Computed values

We ran DD-r²SCAN on the complex formed by chlorine substituting for carbon and fluorine at an interstitial site (Cl_C–F_i) in 4H-SiC (P6_3mc) (lowest-energy configuration for each charge state) (remark: not checked against measurements) and found that its relaxation volume (charge state +1, electron reservoir at the VBM) is 19.0 Å3, its relaxation volume in charge state +1 with the Fermi level at the conduction band minimum is 19.5 Å3, its gradient of formation energy against tensile biaxial strain, (001) plane, charge +1, p-type limit (EF at VBM) is -515 meV/%, its lowest slope of formation energy vs. tensile strain among defect orientations, uniaxial stress along [100], charge +1, Fermi level at the valence band maximum is -229 meV/% and its strain coefficient of the formation energy (tension positive) for uniaxial loading along [100] with free lateral relaxation, most positive over orientations, charge +1, Fermi level at EV is -182 meV/%. We ran DD-r²SCAN on a nitrogen interstitial (N_i) in wurtzite AlN (P6_3mc) (lowest-energy configuration for each charge state) (remark: not checked against measurements) and found that its V_rel (q = 0) is 10.8 Å3, its rate of change of formation energy with (001) in-plane biaxial tensile strain at charge 0 is -250 meV/%, its strain derivative of the defect formation energy for uniaxial stress along [100] (tensile strain positive), charge state 0, minimum over defect orientations is -115 meV/% and its strain derivative of the defect formation energy for uniaxial stress along [100] (tensile strain positive), charge state 0, maximum over defect orientations is -37 meV/%. When sulfur substituting for oxygen (S_O) in m-ZrO2 (lowest-energy configuration for each charge state) is calculated with r2SCAN (remark: not checked against measurements), the V_rel (q = 0) is 1.5 Å3, the rate of change of formation energy with (001) in-plane biaxial tensile strain at charge 0 is -269 meV/% and the strain derivative of the defect formation energy under uniaxial tension along [100], charge state 0 is 8 meV/%. We ran HSE06 on the complex formed by aluminum substituting for hafnium and fluorine substituting for oxygen (Al_Hf–F_O) in ZrHfO4 (Pc) (ordered alloy, lowest-energy configuration for each charge state) (remark: not checked against measurements) and found that its relaxation volume (charge state -1, electron reservoir at the VBM) is 1.0 Å3 and its relaxation volume in charge state -1 with the Fermi level at the conduction band minimum is -0.7 Å3. When germanium substituting for nitrogen (Ge_N) in hexagonal GaN (lowest-energy configuration for each charge state) is calculated with DD-r²SCAN (remark: not checked against measurements), the relaxation volume (charge state -1, electron reservoir at the VBM) is 19.2 Å3, the relaxation volume in charge state -1 with the Fermi level at the conduction band minimum is 13.2 Å3, the gradient of formation energy against tensile biaxial strain, (001) plane, charge -1, p-type limit (EF at VBM) is -339 meV/% and the formation energy change per unit tensile strain under [100] uniaxial stress, q = -1, EF at the valence band maximum is -114 meV/%. When carbon substituting for nitrogen (C_N) in β-Si3N4 (lowest-energy configuration for each charge state) is calculated with DD-r²SCAN (remark: not checked against measurements), the relaxation volume (charge state -1, electron reservoir at the VBM) is 3.7 Å3, the relaxation volume in charge state -1 with the Fermi level at the conduction band minimum is 1.4 Å3, the gradient of formation energy against tensile biaxial strain, (001) plane, charge -1, p-type limit (EF at VBM) is -64 meV/%, the lowest slope of formation energy vs. tensile strain among defect orientations, uniaxial stress along [100], charge -1, Fermi level at the valence band maximum is -50 meV/% and the strain coefficient of the formation energy (tension positive) for uniaxial loading along [100] with free lateral relaxation, most positive over orientations, charge -1, Fermi level at EV is 43 meV/%. When the complex formed by titanium substituting for hafnium and fluorine at an interstitial site (Ti_Hf–F_i) in monoclinic HfO2 (P2_1/c) (lowest-energy configuration for each charge state) is calculated with r2SCAN (remark: the pair may not be bound; not checked against measurements), the relaxation volume (charge state -3, electron reservoir at the VBM) is 8.3 Å3 and the relaxation volume in charge state -3 with the Fermi level at the conduction band minimum is 5.7 Å3. When calcium at an interstitial site (Ca_i) in α-Al2O3 (in the lowest-energy configuration along its migration path) is calculated with HSE06 (remark: not checked against measurements), the relaxation volume (charge state +2, electron reservoir at the VBM) is 22.9 Å3 and the relaxation volume in charge state +2 with the Fermi level at the conduction band minimum is 39.3 Å3. When Y on Cu's site in Cu (Fm-3m) is calculated with r2SCAN, the defect relaxation volume (216-site supercell) is 17.4 Å3, the distance from the point-defect atom to the closest copper atom is 2.68 Å and the net atomic charge of the Y defect atom from Bader analysis is 1.52 e. When tellurium substituting for oxygen (Te_O) in α-quartz SiO2 (lowest-energy configuration for each charge state) is calculated with DD-r²SCAN (remark: not checked against measurements), the V_rel (q = 0) is 54.5 Å3, the rate of change of formation energy with (001) in-plane biaxial tensile strain at charge 0 is -232 meV/%, the strain derivative of the defect formation energy for uniaxial stress along [100] (tensile strain positive), charge state 0, minimum over defect orientations is -146 meV/% and the strain derivative of the defect formation energy for uniaxial stress along [100] (tensile strain positive), charge state 0, maximum over defect orientations is -66 meV/%. We ran DD-r²SCAN on the germanium–vacancy pair (Ge_Si–Vac_Si) in diamond cubic Si (lowest-energy configuration for each charge state) and found that its relaxation volume (charge state +1, electron reservoir at the VBM) is -6.3 Å3, its relaxation volume in charge state +1 with the Fermi level at the conduction band minimum is -9.0 Å3, its (dE_f/dε_∥)_min over orientations, (001) biaxial strain, tension positive, q = +1, EF = E_VBM is 24 meV/%, its (dE_f/dε_∥)_max over orientations, (001) biaxial strain, tension positive, q = +1, EF = E_VBM is 61 meV/%, its lowest slope of formation energy vs. tensile strain among defect orientations, uniaxial stress along [110], charge +1, Fermi level at the valence band maximum is -22 meV/% and its strain coefficient of the formation energy (tension positive) for uniaxial loading along [110] with free lateral relaxation, most positive over orientations, charge +1, Fermi level at EV is 63 meV/%. When a sulfur vacancy defect (Vac_S) in zinc-blende ZnS (lowest-energy configuration for each charge state) is calculated with r2SCAN (remark: not checked against measurements), the relaxation volume (charge state -1, electron reservoir at the VBM) is -24.7 Å3, the relaxation volume in charge state -1 with the Fermi level at the conduction band minimum is -34.1 Å3, the (dE_f/dε_∥)_min over orientations, (001) biaxial strain, tension positive, q = -1, EF = E_VBM is 61 meV/%, the (dE_f/dε_∥)_max over orientations, (001) biaxial strain, tension positive, q = -1, EF = E_VBM is 172 meV/%, the lowest slope of formation energy vs. tensile strain among defect orientations, uniaxial stress along [110], charge -1, Fermi level at the valence band maximum is 31 meV/% and the strain coefficient of the formation energy (tension positive) for uniaxial loading along [110] with free lateral relaxation, most positive over orientations, charge -1, Fermi level at EV is 88 meV/%. When hydrogen at an interstitial site (H_i) in ZnTe (F-43m) (lowest-energy configuration for each charge state) is calculated with DD-r²SCAN (remark: not checked against measurements), the relaxation volume (charge state -1, electron reservoir at the VBM) is 5.0 Å3, the relaxation volume in charge state -1 with the Fermi level at the conduction band minimum is -11.9 Å3, the (dE_f/dε_∥)_min over orientations, (001) biaxial strain, tension positive, q = -1, EF = E_VBM is -18 meV/%, the (dE_f/dε_∥)_max over orientations, (001) biaxial strain, tension positive, q = -1, EF = E_VBM is -7 meV/%, the lowest slope of formation energy vs. tensile strain among defect orientations, uniaxial stress along [110], charge -1, Fermi level at the valence band maximum is -11 meV/% and the strain coefficient of the formation energy (tension positive) for uniaxial loading along [110] with free lateral relaxation, most positive over orientations, charge -1, Fermi level at EV is 5 meV/%. We ran HSE06 on oxygen substituting for fluorine (O_F) in fluorite CaF2 (lowest-energy configuration for each charge state) (remark: not checked against measurements) and found that its relaxation volume (charge state -1, electron reservoir at the VBM) is 6.0 Å3, its relaxation volume in charge state -1 with the Fermi level at the conduction band minimum is -6.2 Å3, its gradient of formation energy against tensile biaxial strain, (001) plane, charge -1, p-type limit (EF at VBM) is -46 meV/% and its formation energy change per unit tensile strain under [110] uniaxial stress, q = -1, EF at the valence band maximum is -12 meV/%. We ran HSE06 on fluorine at an interstitial site (F_i) in ZnGaInO4 (P2/m) (cation-ordered phase, lowest-total-energy configuration at each defect charge) (remark: the same atoms are lower as another defect; not checked against measurements) and found that its relaxation volume (charge state +1, electron reservoir at the VBM) is 13.2 Å3 and its relaxation volume in charge state +1 with the Fermi level at the conduction band minimum is 16.9 Å3. We ran PBEsol on interstitial Ga in C (Fd-3m) (in the lowest form on its migration path) (remark: a rival form or path lies close; the same calculation in r2SCAN missed its lab check) and found that its relaxation volume (charge state +1, electron reservoir at the VBM) is 19.9 Å3 and its relaxation volume in charge state +1 with the Fermi level at the conduction band minimum is 20.7 Å3. We ran r2SCAN on Cl on Al's site in PdAl (P213) and found that its defect relaxation volume (216-site supercell) is 7.0 Å3, its distance from the point-defect atom to the closest palladium atom is 2.65 Å and its net atomic charge of the Cl defect atom from Bader analysis is -0.53 e. When As_Ga at the (111) extrinsic stacking fault in GaAs (F-43m) (in the q = 0 charge state) is calculated with r²SCAN (VASP), the relaxation volume Ω_rel in the bulk-like region distant from the fault is 11.1 Å3. We ran r2SCAN on O trapped at a vacancy of Ni in Ni2Al3 (P-3m1) (O next to 4 Al) (remark: rough, from a coarse k-mesh) and found that its defect relaxation volume is 0.0 Å3. When hafnium at a substitutional site (Hf_Ru) in hcp Ru is calculated with r2SCAN (remark: the same calculation in PBEsol missed its lab check), the defect relaxation volume is 6.3 Å3, the rate of change of formation energy with (001) in-plane biaxial tensile strain is -149 meV/% and the formation energy change per unit tensile strain under [100] uniaxial stress is -55 meV/%. We ran HSE06 on magnesium substituting for indium (Mg_In) in bixbyite In2O3 (lowest-energy configuration for each charge state) (remark: not checked against measurements) and found that its relaxation volume (charge state -1, electron reservoir at the VBM) is -3.7 Å3, its relaxation volume in charge state -1 with the Fermi level at the conduction band minimum is -9.7 Å3, its gradient of formation energy against tensile biaxial strain, (001) plane, charge -1, p-type limit (EF at VBM) is 41 meV/%, its lowest slope of formation energy vs. tensile strain among defect orientations, uniaxial stress along [110], charge -1, Fermi level at the valence band maximum is 11 meV/% and its strain coefficient of the formation energy (tension positive) for uniaxial loading along [110] with free lateral relaxation, most positive over orientations, charge -1, Fermi level at EV is 16 meV/%.